Relaxed structures from a DFT study of a free-standing (011) film of 5 cation layers cut from polar orthorhombic (Pmn21) HfO2; indexed on a 3.4 × 5.1 × 3.8 Å cell, at -1.5% biaxial strain, bare, faces named by its polarization as cut

They can include metastable forms, forms that only their symmetry keeps from distorting, and reference structures, such as a clean host or a free molecule. Many lattices were held, and may come from another functional. Learned potentials proposed many of the starting structures, and made any amorphous part.

A bulk crystal (HfO2), relaxed in r2SCAN+rVV10 with the lattice of the film's plane held:
{"group": "Pm", "cell": {"a": 3.825, "b": 3.355, "c": 5.078, "beta": 91.4}, "sites": [["Hf", "1a", 0.0291, 0, 0.7352], ["Hf", "1b", 0.5283, 0.5, 0.264], ["O", "1a", 0.3607, 0, 0.0671], ["O", "1a", 0.5221, 0, 0.5541], ["O", "1b", 0.0238, 0.5, 0.4468], ["O", "1b", 0.8579, 0.5, 0.9328]]}

A film (20 Hf and 40 O atoms), relaxed in r2SCAN+rVV10:
60
Lattice="6.7093 0 0 3.3546 6.2819 0 0 0 29.2" pbc="T T F"
O 5.423 4.618 6.977
O 6.994 0.768 7.448
O 8.458 3.934 7.378
O 3.404 0.58 7.807
Hf 3.69 4.925 7.878
Hf 1.93 2.054 8.18
O 3.85 2.931 8.322
Hf 5.224 1.413 8.418
Hf 6.808 4.866 8.36
O 6.685 2.789 8.97
O 8.767 5.785 9.14
O 4.96 5.34 9.411
O 2.092 2.12 10.174
O 4.929 1.614 10.517
O 7.027 4.652 10.673
Hf 6.892 2.554 11.077
O 3.214 4.43 11.32
Hf 8.539 5.928 11.335
Hf 5.087 5.352 11.446
O 0.355 0.587 11.463
Hf 3.404 2.491 11.75
O 3.217 0.383 12.142
O 5.346 3.395 12.28
O 8.213 2.863 12.618
O 8.682 6.057 13.38
O 4.819 5.511 13.724
O 3.602 2.266 13.87
Hf 3.426 0.144 14.269
O 6.451 2.059 14.529
Hf 5.09 3.583 14.546
Hf 1.62 2.953 14.654
O 6.969 4.476 14.671
Hf 6.638 0.109 14.931
O 3.108 4.269 15.33
O 1.891 1.024 15.476
O 4.737 0.478 15.82
O 5.207 3.672 16.582
O 8.073 3.14 16.92
O 3.492 6.152 17.058
Hf 3.306 4.044 17.45
O 6.355 5.949 17.737
Hf 1.623 1.183 17.754
Hf 4.88 0.607 17.865
O 3.496 2.106 17.881
Hf 6.527 3.981 18.123
O 6.392 1.884 18.527
O 8.49 4.922 18.683
O 4.617 4.416 19.026
O 1.749 1.195 19.789
O 4.652 0.75 20.06
O 6.734 3.746 20.23
Hf 6.611 1.67 20.84
Hf 8.195 5.122 20.782
O 2.86 3.604 20.878
Hf 4.779 4.482 21.02
Hf 3.019 1.61 21.322
O 3.305 5.955 21.394
O 4.961 2.601 21.821
O 6.424 5.767 21.752
O 1.287 1.917 22.223

A film (20 Hf and 40 O atoms), relaxed in r2SCAN+rVV10:
60
Lattice="6.7093 0 0 3.3546 6.2819 0 0 0 27.8" pbc="T T F"
O 5.024 3.467 7.043
O 8.379 3.466 7.044
O 6.701 6.276 7.013
O 10.056 6.275 7.013
Hf 1.67 1.03 7.915
Hf 5.024 1.029 7.915
Hf 3.347 4.277 7.857
Hf 6.702 4.277 7.857
O 3.347 2.104 8.501
O 6.701 2.105 8.499
O 5.024 5.469 8.797
O 8.378 5.469 8.797
O 3.347 4.057 9.995
O 6.701 4.057 9.996
O 1.669 1.252 10.158
O 5.025 1.251 10.159
Hf 3.347 2.167 10.868
Hf 6.701 2.168 10.869
Hf 5.024 5.248 10.868
Hf 8.379 5.248 10.868
O 3.347 6.197 11.513
O 6.701 6.198 11.51
O 5.024 3.356 11.776
O 8.379 3.356 11.776
O 3.347 1.921 12.994
O 6.702 1.921 12.994
O 5.025 5.409 13.246
O 8.378 5.41 13.246
Hf 3.347 0.046 13.928
Hf 6.702 0.045 13.927
Hf 5.024 3.133 13.876
Hf 8.379 3.132 13.876
O 3.347 4.05 14.556
O 6.702 4.048 14.559
O 1.669 1.257 14.809
O 5.025 1.257 14.808
O 3.347 6.103 16.027
O 6.702 6.103 16.026
O 5.023 3.261 16.293
O 8.38 3.261 16.293
Hf 1.67 1.01 16.934
Hf 5.024 1.01 16.934
Hf 3.347 4.212 16.935
Hf 6.701 4.211 16.933
O 3.347 1.924 17.645
O 6.702 1.927 17.642
O 5.024 5.402 17.806
O 8.378 5.402 17.807
O 3.347 3.99 19.005
O 6.701 3.991 19.005
O 1.668 1.072 19.301
O 5.026 1.072 19.301
Hf 3.347 2.145 19.885
Hf 6.701 2.149 19.886
Hf 5.023 5.182 19.945
Hf 8.379 5.182 19.945
O 5.024 3.183 20.787
O 8.38 3.183 20.787
O 3.347 5.99 20.76
O 6.701 5.995 20.757

A film (20 Hf and 40 O atoms), relaxed in r2SCAN+rVV10:
60
Lattice="6.7093 0 0 3.3546 6.2819 0 0 0 27.8" pbc="T T F"
O 5.029 3.286 7.044
O 8.384 3.286 7.044
O 3.352 6.096 7.017
O 6.706 6.096 7.016
Hf 1.675 0.849 7.919
Hf 5.029 0.849 7.918
Hf 3.352 4.096 7.858
Hf 6.707 4.096 7.858
O 3.352 1.924 8.504
O 6.707 1.925 8.502
O 5.029 5.287 8.798
O 8.383 5.287 8.798
O 3.352 3.877 9.996
O 6.707 3.876 9.997
O 1.674 1.069 10.159
O 5.03 1.069 10.159
Hf 3.352 1.986 10.869
Hf 6.707 1.986 10.87
Hf 5.03 5.065 10.869
Hf 8.384 5.066 10.869
O 3.353 6.016 11.512
O 6.707 6.017 11.51
O 5.029 3.174 11.776
O 8.385 3.174 11.775
O 3.353 1.739 12.993
O 6.707 1.739 12.993
O 5.031 5.227 13.244
O 8.384 5.227 13.243
Hf 1.675 2.949 13.875
Hf 5.03 2.949 13.875
Hf 3.353 6.144 13.923
Hf 6.707 6.145 13.924
O 3.352 3.869 14.553
O 6.707 3.867 14.555
O 1.674 1.073 14.806
O 5.031 1.073 14.806
O 3.353 5.92 16.024
O 6.707 5.921 16.023
O 1.677 3.078 16.287
O 5.029 3.079 16.286
Hf 1.676 0.827 16.931
Hf 5.031 0.827 16.93
Hf 3.353 4.029 16.93
Hf 6.708 4.028 16.929
O 3.353 1.742 17.641
O 6.707 1.745 17.639
O 5.031 5.218 17.802
O 8.384 5.218 17.802
O 3.353 3.807 19.002
O 6.709 3.808 19.002
O 1.675 0.888 19.296
O 5.032 0.888 19.297
Hf 3.353 1.962 19.882
Hf 6.708 1.965 19.882
Hf 5.03 4.999 19.941
Hf 8.385 4.999 19.94
O 1.677 2.998 20.784
O 5.031 2.999 20.783
O 3.353 5.808 20.756
O 6.708 5.811 20.753
